HSE06+D3 predicts that Ag<sub>2</sub>CdSiTe<sub>3</sub>S (space group #8) has a calculated least direct gap of 1.39 eV, a calculated band gap with spin-orbit coupling of 1.25 eV, a density of 5.82 g/cm³ and an energy above competing phases of 68 meV/atom. DFT-r2SCAN predicts that Mn<sub>6</sub>Fe<sub>2</sub>Co (space group #38) has a net moment of 0.37 μB per atom. DFT-HSE06 gives rock-salt thulium mononitride a highest vibration at Γ, without the longitudinal shift, in HSE06 of 202 cm⁻¹, a strength of the strongest infrared line in HSE06 of 3875 km/mol per formula unit, a strength per volume of all the infrared lines in HSE06 of 141.77 km/mol per Å³, a share of the strongest infrared line in the strength of all, in HSE06 of 100 % and a frequency of the strongest infrared line in HSE06 of 202 cm⁻¹. DFT-r2SCAN predicts that Ca<sub>2</sub>In<sub>5</sub>Bi (space group #123) has a shear modulus of 16 GPa and a Young's modulus of 43 GPa.